Computed values

Calculations on tetragonal AlMoCo$_{6}$ [P4/mmm] with DFT (LDA) yield a total magnetic moment per atom of 0.0 μB per atom.
With RPBE, we obtain for pyrophanite (TiMnO3) [R-3] (remark: not the ground state) a total magnetic moment per atom of 1.0 μB per atom.
With DFT-PBEsol, we obtain for Heusler TiCo$_{2}$Mn [Fm$\bar{3}$m] a total magnetic moment per atom of 1.2 μB per atom.
With DFT-PBEsol, we obtain for rhombohedral La$_{2}$FeAlO$_{6}$ [R$\bar{3}$] (+0.5% biaxial strain in the (0001) plane) (remark: doubtful) a total magnetic moment per atom of 0.1 μB per atom.
Calculations on monoclinic Sr$_{2}$RuNbO$_{6}$ [C2/m] (+1.6% biaxial strain in the (001) plane) with DFT-PBEsol yield a total magnetic moment per atom of 0.1 μB per atom.
Calculations on Sr2TiCrO6 [P4/mmm] with RPBE yield a total magnetic moment per atom of 0.2 μB per atom.
With DFT-PBE, we obtain for trigonal CoAgCuPd [P3m1] (+0.8% biaxial strain in the (0001) plane) a total magnetic moment per atom of 0.5 μB per atom.
Calculations on Cr3GaN [Pm-3m] (on the lattice of Co3GaN) with DFT-PBEsol yield a total magnetic moment per atom of 0.0 μB per atom.